formula, space group, case, method, remark, average nearest-neighbor distance at the 4-coordinate Ge site [Å]
cadmium thiogermanate, Cc, -, GGA-PBEsol, -, 2.212
ordered HfGe0.5Si0.5O4, I-4m2, -, GGA-PBEsol, doubtful, 1.740
MgCdGe2O4, Pm, -, r²SCAN, -, 2.042
Ge2CO6, C2, -, GGA-PBEsol, -, 1.760
Al2ZnGeN4, Pm, -, GGA-PBEsol, -, 1.879
MgGeZn2O4, Cm, -, GGA-PBEsol, -, 2.180
GeSi5C6, Cm, -, GGA-PBEsol, -, 1.951
ordered GeCd0.5Zn0.5O2, Cm, -, GGA-PBE, -, 2.298
Hf3GeO8, Amm2, at the lattice parameters of Hf3ZrO8, GGA-PBE, -, 1.959
GeCdZn2O4, Pm, -, GGA-PBEsol, -, 2.185
GeCO4, P21, -, GGA-PBEsol, -, 1.789
Cd2Ge2P3Cl3, C2/m, -, PBE+D3(BJ), -, 2.465